Calculated properties

trigonal Cl9 Cs3 Mg1 Sn2 in P3̄m1, 119Sn Mössbauer spectroscopy
functional: r2SCAN+rVV10
Sn isomer shift relative to CaSnO₃ or SnO₂: 4.30 mm/s
quadrupole splitting ΔE_Q of Sn: 0.03 mm/s
principal component of the electric field gradient at the tin site: -0.41 ×10²¹ V/m²
Sn quadrupolar asymmetry parameter η_Q: 0.00

orthorhombic N1 Sc4 Si1 Sn1 in Cmcm, 119Sn Mössbauer spectroscopy
functional: r²SCAN
Sn isomer shift relative to CaSnO₃ or SnO₂: 1.77 mm/s
quadrupole splitting ΔE_Q of Sn: 0.34 mm/s
principal component of the electric field gradient at the tin site: -4.05 ×10²¹ V/m²
Sn quadrupolar asymmetry parameter η_Q: 0.23